Compound; Case; Method; Remark; Activation barrier (from the adsorbed state) [eV]; Transition-state energy (relative to the separated reactants) [eV]; Reverse barrier (from an intermediate) [eV]; Overall barrier (largest rise from any state to a later one, desorption included) [eV]
(0001) surface of β-Si3N4 covered with NH2 (6.0 nm⁻²) and NH (6.0 nm⁻²); "reaction Ga-N-H* + SiH2I2 → Ga-N-SiH2I* + HI (next cycle's ligand exchange; following N-H* + GaMe3 → N-GaMe2* + CH4 and then N-GaMe2* + NH3 → N-GaMe(NH2)* + CH4 and then N-GaMe(NH2)* + NH3 → N-Ga(NH2)2* + CH4; the grafted Ga is bonded to one N and one NH2 of the surface), lateral cell size 1.50 nm²"; rev-vdW-DF2//r²SCAN+rVV10; "r2SCAN+rVV10 missed its lab check on barriers; a higher saddle may lie on the way"; 1.37; -0.19; 1.36; 1.42